{"compound": "MnO4Pd", "space_group": "C2/m", "method": "r2SCAN+U+rVV10", "bulk modulus [GPa]": 78}